First-principles data

PET-OMAD-S+D3(BJ) (machine-learned potential) gives In2GaAl2N5 (R3m) (biaxial ε∥ = +1.2%, (0001) plane) a strain energy per atom of 3.743 meV per atom and a mean biaxial stress (tension positive) of 3.964 GPa.
PW91 gives ordered In0.5Al1.5O3 (Cm) (biaxial ε∥ = -1%, (001) plane) (remark: doubtful: it includes the strain energy of another functional's geometry) a strain energy per atom of 2.105 meV per atom.
PET-OMat-S (machine-learned potential) predicts that Ni2InBi (Pmn21) (uniaxial [010] strain of +1.2%) has a strain energy per atom of 0.445 meV per atom and a uniaxial stress (tension positive) of 0.633 GPa.
DFT-PBEsol gives Mg2CdZnO4 (P3m1) (biaxial ε∥ = -2%, (11-20) plane) a strain energy per atom of 4.787 meV per atom and a mean biaxial stress (tension positive) of -2.831 GPa.
MACE-MPA-0 (machine-learned potential) gives Mn6RuPtN2 (P4/mmm) (-0.75% biaxial strain in the (001) plane) a strain energy per atom of 1.124 meV per atom and a mean biaxial stress (tension positive) of -2.227 GPa.
PET-OMat-S (machine-learned potential) predicts that wurtzite carborundum (biaxial ε∥ = +0.75%, (0001) plane) has a strain energy per atom of 2.111 meV per atom and a mean biaxial stress (tension positive) of 4.231 GPa.
PET-OMAD-S+D3(BJ) (machine-learned potential) gives ordered Ge1.5Si1.5N4 (Pm) (uniaxial [100] strain of +0.75%) a strain energy per atom of 0.465 meV per atom and a uniaxial stress (tension positive) of 1.788 GPa.
PET-OMat-S (machine-learned potential) gives TaNb3C2N2 (I4/mmm) (-0.5% biaxial strain in the (001) plane) a strain energy per atom of 1.255 meV per atom and a mean biaxial stress (tension positive) of -3.605 GPa.
MACE-MPA-0 (machine-learned potential) gives ReMoO6 (P4/mmm) (uniaxially strained by +2% along [100], zero transverse strain) a strain energy per atom of 8.590 meV per atom and a uniaxial stress (tension positive) of 9.542 GPa.
MACE-MPA-0+D3(BJ) (machine-learned potential) predicts that wurtzite magnesium telluride (P63mc) (biaxial ε∥ = -4.5%, (0001) plane) has a strain energy per atom of 33.48 meV per atom and a mean biaxial stress (tension positive) of -3.751 GPa.
DFT (r2SCAN) predicts that rhombohedral double perovskite Ba2BiTaO6 (biaxial ε∥ = -0.8%, (0001) plane) has a strain energy per atom of 1.480 meV per atom and a mean biaxial stress (tension positive) of -1.906 GPa.
DFT-PBE gives Hg4MgSeTe4 (I-4) (uniaxially strained by +1.5% along [110], zero transverse strain) a strain energy per atom of 1.113 meV per atom and a uniaxial stress (tension positive) of 0.756 GPa.
GFN1-xTB (tight binding) predicts that B31 nickel monosilicide (uniaxial [010] strain of -0.5%) (remark: doubtful: it relaxed to a cell whose proportions differ from the given one's by over 8%) has a strain energy per atom of -0.013 meV per atom and a uniaxial stress (tension positive) of -0.332 GPa.
DFT (r2SCAN) predicts that a sheet of ZrS2 (+0.75% biaxial strain in its plane) has a strain energy per atom of 1.231 meV per atom and a mean in-plane 2D stress (positive = tensile) of 0.713 N/m.
GFN1-xTB (tight binding) gives SnGe7 (Cm) (+2% biaxial strain in the (001) plane, other dimensions held) a strain energy per atom of 9.303 meV per atom and a mean biaxial stress (tension positive) of 2.803 GPa.
SevenNet-0 (machine-learned potential) predicts that Sr3HfTi2O9 (P4/mmm) (biaxial ε∥ = -1%, (100) plane) has a strain energy per atom of 2.911 meV per atom and a mean biaxial stress (tension positive) of -3.678 GPa.
PET-OMAD-S (machine-learned potential) predicts that ordered W0.875Mo0.125 (C2/m) (+1.5% biaxial strain in (001), no Poisson relaxation) has a strain energy per atom of 13.94 meV per atom and a mean biaxial stress (tension positive) of 9.201 GPa.
PET-OMat-S (machine-learned potential) gives PtPd2NiSi4 (Pm) (-2.4% biaxial strain in (001), no Poisson relaxation) a strain energy per atom of 18.75 meV per atom and a mean biaxial stress (tension positive) of -9.232 GPa.
DFT-PBE gives Pb3ZrTi2O9 (Pm) (+1.6% biaxial strain in the (010) plane, other dimensions held) a strain energy per atom of 2.938 meV per atom and a mean biaxial stress (tension positive) of 2.333 GPa.
DFT (LDA) predicts that CuPt-ordered InGaSb2 (R3m) (+1% biaxial strain in the (0001) plane) has a strain energy per atom of 1.972 meV per atom and a mean biaxial stress (tension positive) of 0.973 GPa.
WC gives Mg3ZnS3Se (Pmm2) (-3% biaxial strain in (001), no Poisson relaxation) a strain energy per atom of 17.39 meV per atom and a mean biaxial stress (tension positive) of -4.345 GPa.
SevenNet-0 (machine-learned potential) predicts that Sc5In2N7 (C2/m) (+1.6% biaxial strain in the (010) plane) has a strain energy per atom of 6.493 meV per atom and a mean biaxial stress (tension positive) of 5.413 GPa.
DFT-PBEsol predicts that rock-salt indium mononitride (-2.25% biaxial strain in (001), no Poisson relaxation) has a strain energy per atom of 18.84 meV per atom and a mean biaxial stress (tension positive) of -10.95 GPa.
DFT (r2SCAN) predicts that Ba2SrTi3O9 (Pm) (+2.4% biaxial strain in (001), no Poisson relaxation) has a strain energy per atom of 12.65 meV per atom and a mean biaxial stress (tension positive) of 6.649 GPa.
PET-OMAD-S+D3(BJ) (machine-learned potential) gives a sheet of Sb3GaSe4Te2 (+1.5% biaxial strain in its plane) a strain energy per atom of 1.831 meV per atom and a mean in-plane 2D stress (positive = tensile) of 0.725 N/m.
GFN1-xTB (tight binding) predicts that Ge2Si (I-4m2) (biaxial ε∥ = -2%, (110) plane) has a strain energy per atom of 6.903 meV per atom and a mean biaxial stress (tension positive) of -2.397 GPa.
rev-vdW-DF2 predicts that GST225 (Cm) (biaxial ε∥ = +2%, (001) plane) (remark: doubtful) has a strain energy per atom of 6.600 meV per atom.
SevenNet-l3i5+D3(BJ) (machine-learned potential) gives trigonal tellurium (biaxial ε∥ = +0.75%, (0001) plane) a strain energy per atom of 0.227 meV per atom and a mean biaxial stress (tension positive) of 0.148 GPa.
DFT-PBE gives cubic K2SnCl6 (Fm-3m) (+0.75% biaxial strain in the (001) plane) a strain energy per atom of 0.072 meV per atom and a mean biaxial stress (tension positive) of 0.121 GPa.
DFT (LDA) gives HfSnS4 (P-3m1) (-1.2% biaxial strain in the (0001) plane) a strain energy per atom of 3.626 meV per atom and a mean biaxial stress (tension positive) of -2.173 GPa.
DFT (r2SCAN) predicts that high tridymite (silicon(IV) oxide) (uniaxially strained by +2.4% along [11-20], zero transverse strain) has a strain energy per atom of 6.706 meV per atom and a uniaxial stress (tension positive) of 5.642 GPa.
DFT-PBEsol predicts that In4GaPAs4 (R3m) (uniaxial [0001] strain of -1.2%) has a strain energy per atom of 1.209 meV per atom and a uniaxial stress (tension positive) of -1.188 GPa.